DFT results

HfO2 (hafnium oxide) (P-3m1, trigonal), [11-20], [0001] shear strain component = +5.4% by PBE+D3(BJ) -> mean NN distance 2.098 angstrom, minimum first-shell coordination distance d_min of Hf 2.098 angstrom, maximum distance from Hf to its first-shell neighbors 2.099 angstrom
C2 Mo3 N2 Zr1 (P-3m1, trigonal), (11-20) in-plane biaxial strain of +3%, no out-of-plane cell relaxation by r²SCAN -> mean NN distance 2.217 angstrom, minimum first-shell coordination distance d_min of C 2.169 angstrom, maximum distance from C to its first-shell neighbors 2.454 angstrom